Computed values

Calculations on a Ga atom (neighbours O at 1.90, 1.91, 1.92, 1.93 and 1.96 Å; nearest metal Ga at 2.89 Å) in amorphous In-Ga oxide (In:Ga = 1:5) (defect-free, quenched sample 8) with r2SCAN ΔSCF (remark: not checked against measurements; a learned potential made the glass) yield a Ga 2p BE shift vs. mean Ga BE of the defect-free film of -0.24 eV.
Calculations on a Ga atom (neighbours O at 1.86, 1.86, 1.97 and 2.01 Å; nearest metal Ga at 2.66 Å; 1.8 Å from the defect) at an O vacancy with one H 3.0 Å away (charge 0; as H on metal; the missing O was bonded to 3 Ga; the metals nearest to the vacant site are Ga at 1.2 Å, Ga at 1.8 Å, Ga at 2.5 Å, Ga at 3.1 Å and Ga at 3.2 Å) in am-Ga2O3 with DFT (r2SCAN) (remark: a learned potential made the glass; this form is never the stable one in HSE06) yield a s-orbital spin population in the atom's PAW sphere of 0.021 electrons, a p component of the local spin magnetization in the PAW sphere of 0.030 electrons and a n_d↑ − n_d↓ in the atom's PAW sphere of 0.020 electrons.
With DFT (PBEsol), we obtain for the band of the rock of CH3 bonded to Si (mixed with the Si-C stretch of CH3 bonded to Si; antisymmetric Si-C stretch of CH3 bonded to Si; the 4th highest in wavenumber of 4 such; 2 modes per cell) at the reacting site after the step SiMe3Cl → SiMe3* + Cl* on clean α-Al2O3(0001) surface (cell area 1.4 nm²) (remark: not checked against measurements; other bonds also changed, which the equation doesn't show; the product may have lower forms; rough, from few k-points) an IR intensity per cell summed over both in-plane directions of 66 km/mol.
With rev-vdW-DF2//r2SCAN+rVV10, we obtain for the reaction Br(g) → Br(surface) on Br-covered ZrN(100) at a coverage of 1.2 Br atoms/nm², starting from the clean surface (0.84 nm² surface cell) (remark: not checked against measurements) a mean energy change of the reaction on going from zero to this coverage of -4.08 eV.